Calculations on a surface O atom (bonded to H and Si, and to In of the adsorbate; 3.4 Å below the adsorbate-free surface's top heavy atom) beside intact adsorbed InCl3 on α-cristobalite SiO<sub>2</sub>(101) with OSiMe3 and OH coverages of 2.4 and 2.4 nm⁻² (0.61 nm⁻² coverage) with PBEsol ΔSCF on r²SCAN+rVV10 geometries (remark: its lab check passed, but had no case like this; one of several forms of this termination) yield an O 1s BE (vs. E<sub>vac</sub> of the adsorbate-free surface, one-point calibration to experiment) of 538.86 eV and an O 1s chemical shift referenced to the substrate's own O 1s line of 1.64 eV.